| Compound | Space group | Case | Method | Result |
|---|---|---|---|---|
| Rh5Zn | P4/mmm | (101) surface, 13.1 Å film | r²SCAN+D3(BJ)-ATM | density of states within about 0.2 eV of the Fermi level 1.351 states/eV per atom |
| CaMgAuAl | C2/m | (110) slab, 8.1 Å thick | r2SCAN | density of states within about 0.2 eV of the Fermi level 0.629 states/eV per atom |
| TiPdGe | P63mc | (11-20) slab, 8.4 Å thick | r2SCAN | density of states within about 0.2 eV of the Fermi level 0.621 states/eV per atom |
| Y6CSe3S2 | C2/m | (010) slab, 11.6 Å thick | optB86b-vdW | density of states within about 0.2 eV of the Fermi level 0.614 states/eV per atom |
| CrPt5 | - | slab model of the (010) surface, roughly 12 angstroms thick | PBEsol | density of states within about 0.2 eV of the Fermi level 1.288 states/eV per atom; spin polarisation near the Fermi level 44.12 %; largest spin moment on one atom 2.424 μB |
| MgAu2Ga | P63/mmc | (10-10) surface, 11.4 Å film | MGGAC | density of states within about 0.2 eV of the Fermi level 0.330 states/eV per atom |
| Zr8NO2 | - | (10-10) film, about 12 Å thick (on the ordered crystal's own axes) | HSE06 | density of states within about 0.2 eV of the Fermi level 0.614 states/eV per atom |
| SrPd2In | R-3m | (11-20) slab, 11.5 Å thick | PBEsol | density of states within about 0.2 eV of the Fermi level 0.542 states/eV per atom |
| MnNi3 | I4/mmm | (100) slab, 3.5 Å thick | r2SCAN | density of states within about 0.2 eV of the Fermi level 0.943 states/eV per atom; spin polarisation near the Fermi level -73.69 %; largest spin moment on one atom 4.143 μB |
| Y4Ag2InGa | R-3m | (11-20) slab, 5.1 Å thick | r²SCAN+D3(BJ)-ATM | density of states within about 0.2 eV of the Fermi level 0.867 states/eV per atom |
| LaIrGe2 | Cmcm | - | rev-vdW-DF2 | density of states within about 0.2 eV of the Fermi level 0.522 states/eV per atom |
| Nb4SbSe8 | F-43m | (001) slab, 15.8 Å thick | PBEsol | density of states within about 0.2 eV of the Fermi level 0.515 states/eV per atom |